| Formula | Case | Functional | Isotropic ¹¹B hyperfine coupling constant [MHz] | ¹¹B anisotropic hyperfine constant b (A∥ = a + 2b) [MHz] | ¹¹B nuclear quadrupole coupling eQV_zz/h [MHz] | net spin within the atom's Voronoi cell [electrons] |
|---|---|---|---|---|---|---|
| cubic boron nitride | Co_B center, charge 0, spin 1, about Cs symmetry, nucleus: B with 4 N at 1.51 to 1.57 Å, 2.63 Å from the atom with the most spin | DD-PBE0 on HSE06 geometries | 1.20 | 1.10 | 0.24 | 0.008 |